Computed values

bare Rh(111) surface, surface Rh atom (bonded to 9 Rh, and to Mo of the adsorbate; 0.1 Å above the adsorbate-free surface's top heavy atom) beside intact adsorbed MoF6, surface concentration Γ = 1.01 nm⁻²
functional: r2SCAN+rVV10
d_min(Rh–Rh): 2.65 Å
maximum Rh–Rh bond length: 2.74 Å
surface–adsorbate Rh–Mo bond length: 2.28 Å